First-principles data

## pyridine adsorbed on bare tetragonal W2N(001), of the β-Mo2N type, molecular adsorption, coverage 0.68 nm⁻²
r²SCAN+rVV10 results
remark: the surface is metastable, as it has a lower form
adsorption-induced deformation energy of the surface: 0.66 eV
distortion energy of the adsorbate, E_dist,ads: 2.07 eV
interaction energy of the strained adsorbate and surface in the distortion/interaction analysis: -6.64 eV
nonlocal dispersion component of E_ads: -0.65 eV

## CH3 adsorbed on the Si-terminated (111) face of NiSi2 after preadsorption of 5.2 CH2CHCH2 species per nm², periodic surface cell of 1.15 square nanometres
rev-vdW-DF2 results
remark: this method missed its lab check on clean surfaces; the surface itself rearranges; the layer has a lower arrangement that the search missed; the search may have missed a lower arrangement of the layer
Ead (negative = bound): -2.22 eV
ΔE_ads relative to the clean surface (positive = weaker adsorption): 0.49 eV

## Hf0.5Zr0.5O2 in the polar orthorhombic Pca2_1 phase, polar-phase (101) in-plane lattice, ε∥ = -3%, this phase in its lowest-energy epitaxial orientation, single quasirandom Hf16Zr16O64 supercell
HSE06 on r²SCAN+rVV10 geometries results
remark: not checked against measurements
energy relative to the polar orthorhombic Pca2_1 film: 0.0 meV per formula unit

## clean Co(0001), Cl atom (bonded to 3 Co of the surface; one of 4 alike) of reacted SnCl4 (split into Sn (on Co) and 4 × Cl (on Co)), coverage = 1.19/nm2
r²SCAN ΔSCF on r²SCAN+rVV10 geometries results
remark: its lab check passed, but had no case like this; other products may be lower
Cl 2p3/2 core-level binding energy relative to EF (calibrated against one experimental peak): 198.66 eV

## 4H-SiC in P63mc, Sc on Si's site next to a vacancy of Si, on the hexagonal site of Si and the quasi-cubic site of Si, net spin 3 μB at charge -2 and 2 μB at charge -3
DD-r²SCAN results
remark: the same atoms are lower as another defect; the spin is unsure; the pair isn't bound at some charges; such values missed their lab check
energy released on relaxing charge state -2 from the equilibrium geometry of charge state -3 to its own: 0.36 eV
dimensionless Huang–Rhys coupling constant S for the defect relaxing in charge state -2 from its charge -3 geometry: 9.0
1D effective phonon energy ħΩ, charge -2, -2/-3 CCD: 32 meV
energy released on relaxing charge state -3 from the equilibrium geometry of charge state -2 to its own: 0.42 eV
dimensionless Huang–Rhys coupling constant S for the defect relaxing in charge state -3 from its charge -2 geometry: 11
1D effective phonon energy ħΩ, charge -3, -2/-3 CCD: 34 meV

## gaseous SiMe2(NH2)2, name: diaminodimethylsilane
binary-encounter-Bethe (BEB) theory on G0W0 levels//ωB97X-D3(BJ) results
remark: not checked against measurements
electron-impact ionisation rate coefficient for Maxwellian electrons at kT = 2 eV: 3.9e-16 m³/s
electron-impact ionisation rate coefficient for Maxwellian electrons at kT = 3 eV: 3.1e-15 m³/s
electron-impact ionisation rate coefficient for Maxwellian electrons at kT = 5 eV: 2.1e-14 m³/s
electron-impact ionisation rate coefficient for Maxwellian electrons at kT = 10 eV: 1.1e-13 m³/s

## anatase O2Ti in I41/amd, N–Al complex (N_{O}–Al_{Ti}), charge +1, spin 1/2, about Cs symmetry, nucleus: Ti with 6 O at 1.82 to 2.16 Å, 3.13 Å from the atom with the most spin
HSE06 results
principal value of A(⁴⁷Ti) with the smallest magnitude: 0.98 MHz
intermediate-magnitude principal value of the ⁴⁷Ti hyperfine tensor: 1.08 MHz
principal value of A(⁴⁷Ti) with the largest magnitude: 1.36 MHz
core-polarization (CP) term of the ⁴⁷Ti contact hyperfine interaction: 0.03 MHz

## Sn/Pd(111) (single adatom, B step, triangular microfacet)
transition-state theory on r²SCAN+rVV10 with PBEsol's prefactor results
remark: this method missed its lab check on barriers; the slab's magnetism may be an artefact
per-path rate constant for interlayer hopping down the step at 25 °C: 1.5 s⁻¹
per-path rate constant for interlayer hopping down the step at 100 °C: 400 s⁻¹
per-path rate constant for interlayer hopping down the step at 250 °C: 230000 s⁻¹
per-path rate constant for interlayer hopping down the step at 400 °C: 7.7e+06 s⁻¹

## monoclinic HfO2, Hf-site Ir
HSE06 results
dNN(Ir–O) at q = -5: 1.92 Å
magnitude of the Ir displacement from its lattice site for defect charge -5: 1.41 Å

## cubic AlP, P-site B, defect conc. 1E20/cm³, zero charge, 2 unpaired e⁻
r²SCAN + T-matrix and Boltzmann transport results
remark: this method missed its lab check; leaves out scattering by the defect's spin or reorientation; rough, as its electronic state depends on the k-points
κL (300 K, boundary MFP 20 nm): 11.2 W m-1 K-1
κL (300 K, boundary MFP 100 nm): 21.7 W m-1 K-1
κL (300 K, boundary MFP 1000 nm): 33.2 W m-1 K-1

## the reaction Cu(hfac)(vtms)* + H* → Cu(vtms)* + Hhfac* on Al-terminated θ-CuAl2(001) precovered with 13.7 H per nm², 1.83 nm² cell, Hhfac: hexafluoroacetylacetone (enol), hfac: hexafluoroacetylacetonate, vtms: vinyltrimethylsilane, SiC5H12
r²SCAN+rVV10//rev-vdW-DF2 results
remark: the same calculation in rev-vdW-DF2 missed its lab check on clean surfaces' barriers; the surface itself rearranges; the layer rearranges into a higher form than its reference, and a lower one may exist; may include a further rebuilding of the surface; it binds differently on the clean surface; the clean surface's cell may differ in width; the clean surface's value is doubtful
ETS(covered) − ETS(clean), both relative to the gas phase: 2.06 eV

## Si2H6 adsorbed on Ir(111) precovered with 1.9 hfac per nm², 1.61 nm² cell, hfac: hexafluoroacetylacetonate
rev-vdW-DF2 results
remark: an adsorbed state may be short-lived; only a state on top of the layer, and a chemisorbed one may have been missed; it may split as it lands
q_Bader(ads): 0.05 e
work-function difference between the surface with and without the adsorbate: 0.01 eV
maximum harmonic vibrational wavenumber of the adsorbate: 2171 cm^-1

## bare InN(0001)-2×2 surface with In adatoms, reaction Zn(C2H5)2(g) → ZnC2H5* + C2H5* (dissociative adsorption; ZnC2H5 goes to the In rest atom and C2H5 to the In adatom) at an adatom and the nearest rest atom (bare In and bare In), 1.30 nm² simulation cell
HSE06-D3(BJ)//r²SCAN+rVV10 results
remark: not checked against measurements; an electron probably moves on adsorption; its electronic state is in doubt; the surface has already gained unpaired spins
adsorption energy prior to reaction, negative for binding: -1.34 eV

## hydroxylated α-Al2O3(0001), with 15.3 bridging OH per nm², reaction O-H* + (O)2InMe* → (O)3In* + CH4 (later ligand exchange; following O-H* + InMe3 → O-InMe2* + CH4 and then O-H* + O-InMe2* → (O)2InMe* + CH4; the grafted In is bonded to two O and one OH of the surface), 1.37 nm² cell
HSE06-D3(BJ)//r²SCAN+rVV10 results
E_LUMO − E_vac of the slab after reaction, with any gaseous byproduct removed: -1.82 eV

## transition state of the gas-phase abstraction Rh(Me-amd)(CO)2 + NH2 → Rh(CH3NC(CH2)NCH3)(CO)2 + NH3, doublet path; Me-amd: N,N'-dimethylacetamidinate
ωB97X-D3(BJ) results
magnitude of the imaginary vibrational frequency: 1818 cm^-1
sum of Hirshfeld charges on the atoms of the first reactant: 0.02 e
integrated spin density on the atoms of reactant 1: 0.43

## (0001)-oriented wurtzite AlN between short-circuited titanium-terminated TiN(111) electrodes, 8 cation planes thick, rock-salt TiN strained to fit the film, abrupt single-domain model, with 2/3 N added for each outermost cation at its top interface, at the bottom electrode
RPBE on r²SCAN+rVV10 geometries results
remark: the same calculation in r2SCAN+rVV10 missed its lab check; an electrode reconstructed; includes any change in the interface's bonding
electron barrier change ΔΦn upon polarization switching (away from the electrode minus toward it): -0.36 eV

## amorphous ternary oxide containing indium and zinc in a mole ratio of 1 to 3, Zn atom (bonded to 4 O; 3.04 Å from the defect) at two interstitial H from a split H2 (charge 0; as one H on metal and a hydroxyl; the metals nearest to either H are Zn at 1.6 Å, Zn at 1.7 Å, Zn at 2.5 Å, Zn at 2.5 Å and In at 2.7 Å)
r2SCAN results
remark: such values missed their lab check; a learned potential made the glass; includes a lasting rearrangement of the glass
⁶⁷Zn quadrupole coupling C_Q (eQV_zz/h): 11.4 MHz
electric field gradient asymmetry parameter: 0.51

## gas-phase oxidative addition Ru(tmm)(CO)2 + H2S → RuH(tmm)(SH)(CO)2, tmm: trimethylenemethane
PW6B95-D3(BJ)//ωB97X-D3(BJ) results
remark: the same calculation in ωB97M-V missed its lab check on activation energies
enthalpy of activation at 298 K (triplet pathway, from separated reactants): 126.0 kJ/mol

## amorphous ternary oxide containing gallium and zinc in a mole ratio of 1 to 5, Zn atom (bonded to 4 O; 3.26 Å from the defect) at an O vacancy (charge 0; the missing O was bonded to 4 Zn; nearest metals Zn at 1.5 Å, Zn at 1.8 Å, Zn at 1.9 Å, Zn at 2.5 Å and Zn at 3.3 Å)
LAK on r²SCAN geometries results
remark: such values missed their lab check; a learned potential made the glass
⁶⁷Zn quadrupole coupling C_Q (eQV_zz/h): -21.4 MHz

## amorphous ternary oxide containing indium and gallium in a mole ratio of 2 to 1, O atom (bonded to 2 In and 1 Ga; 2.48 Å from the defect) at an O vacancy (charge +2; the missing O was bonded to 4 In; nearest metals In at 2.3 Å, In at 2.3 Å, In at 2.5 Å, In at 2.7 Å and Ga at 3.8 Å)
LAK on r²SCAN geometries results
remark: such values missed their lab check; a learned potential made the glass
¹⁷O quadrupole coupling C_Q (eQV_zz/h): 4.90 MHz

## the reaction CH3CCH* → CH3CC* + H* on Co/Si-terminated CoSi2(110)
rev-vdW-DF2 results
remark: not checked against measurements
reaction energy for separately adsorbed reactants and products: 0.93 eV

## gas-phase dissociative electron attachment e⁻ + Al(OH)(Me-amd)2 → Al(OH)(Me-amd)⁻ + Me-amd, Me-amd: N,N'-dimethylacetamidinato
PBE0-D3(BJ)//ωB97X-D3(BJ) results
remark: not checked against measurements
0 K thermochemical threshold energy: 4.15 eV

## Rh(MeCp)(chd) adsorbed on Rh(211) precovered with 11.2 H per nm², 1.78 nm² cell, chd: 1,3-cyclohexadiene
RPBE//rev-vdW-DF2 results
remark: the same calculation in rev-vdW-DF2 missed its lab check on clean surfaces; an adsorbate's ring lies on the surface, and has nearly left its metal
Ead (negative = bound): 0.94 eV
ΔE_ads relative to the clean surface (positive = weaker adsorption): 1.01 eV

## W replacing Si at the bilayer graphene/C54 TiSi2(001) coincidence interface, 0.59 nm² per solute atom, 1:4 surface-cell supercell match, 0.1° in-plane twist, strain of -2.8% and -3.4% applied to graphene, a < b < c
RPBE+D4 results
remark: not checked against measurements; an idealized interface, with no sites tried inside the graphene
lowest segregation energy, referenced to a substitutional site in bulk TiSi2 (negative values favour segregation): -1.90 eV